Computed values

The point defect $\mathrm{Hf_{Y}}$ in orthorhombic magnesium yttrium rhodium phosphide MgY$_2$Rh$_4$P$_3$ [#21] (on 1 of 6 sublattice sites) was studied in rev-vdW-DF2 (remark: doubtful: it includes the strain energy of another functional's geometry), where its substitution energy equals 1.0 eV.
The (10$\bar{1}$0) facet of trigonal BrCl$_2$Cs$_3$ [#164] (12.8 Å thin film) was studied in PBEsol+D3(BJ), where its ionization energy equals 4.8 eV.
Within DFT (PBEsol), Bi substituting for Nb (site 1 of 2) in Ti3Nb2VN6 [Pmm2] (1 in 8) is found to have a density of states within about 0.4 eV of the Fermi level of 0.462 states/eV per atom.
tetragonal Mo-Pt-Ag compound MoPt$_2$Ag [#123] was studied in OFR2 (remark: doubtful: it includes the strain energy of another functional's geometry), where its energy of formation equals -0.2 eV/atom.
rhombohedral hafnium zirconium nitride Hf$_3$ZrN$_3$ [#160] was studied in SevenNet-0 (machine-learned potential), where its bulk modulus equals 189 GPa.
L12 PtNi3 [Pm-3m] was studied in HSEsol, where its theoretical band gap equals 0.0 eV.
The point defect $\mathrm{B_{C}}$ in trigonal CN$_2$O$_2$Yb$_2$ [#164] (on 1 of 4 sublattice sites) was studied in mBEEF, where its density of states within about 0.4 eV of the Fermi level equals 0.290 states/eV per atom.
monoclinic FO$_4$VZr [#12] was studied in hybrid DFT (HSE06), where its theoretical widest gap near the Fermi level equals 4.174 eV and its theoretical gap between filled and empty levels equals 4.174 eV.